Calculations on wurtzite Zn0.67Mg0.33O with Sn on 2.08% of the cation sites and compensating vacancies on 2.08% of the cation sites (stress-free, one quasi-random Zn30Mg16SnO48 cell) with r²SCAN (remark: not checked against measurements; linear only in small strains; functionals disagree widely) yield an electromechanical coupling kt² of 24.4 %.